{"formula": "F⁺ + CH₂CHCF₂CF₂ + 2e⁻ channel in electron ionization of gaseous C₂F₅CH=CH₂", "case": "parent molecule: 3,3,4,4,4-pentafluoro-1-butene", "xc": "PBE0-D3(BJ)//ωB97X-D3(BJ)", "thermochemical threshold energy at 0 K [eV]": 22.62}
{"formula": "gas-phase dissociative ionization e⁻ + ZnMe(O2CH) → ZnMe⁺ + O2CH + 2 e⁻", "xc": "B2GP-PLYP-D3(BJ)//ωB97X-D3(BJ)", "remark": "not checked against measurements", "thermochemical threshold energy at 0 K [eV]": 11.99}
{"formula": "gas-phase ion-pair formation e⁻ + InMe3(OMe2) → InMe3⁻ + Me2O⁺ + e⁻", "xc": "ωB97M-V//ωB97X-D3(BJ)", "remark": "not checked against measurements", "thermochemical threshold energy at 0 K [eV]": 10.06}
{"formula": "the gas-phase dissociative electron attachment e⁻ + Zr(NCO)(OMe)3 → Zr(OMe)3⁻ + NCO", "xc": "r²SCAN-D4//ωB97X-D3(BJ)", "remark": "not checked against measurements", "thermochemical threshold energy at 0 K [eV]": 4.94}